With transition-state theory on r2SCAN+rVV10, we obtain for aniline adsorbed on (101)-oriented α-cristobalite SiO2 capped with 4.9 NH2 per nm² of surface (1.63 nm² slab cell, gas phase at 10 Pa) (remark: not checked against measurements; the slab has a lower form; the surface is metastable, as it has a lower form) a log₁₀ of the equilibrium fractional surface coverage of the undissociated molecule at 250 °C, reactions excluded of -6.6.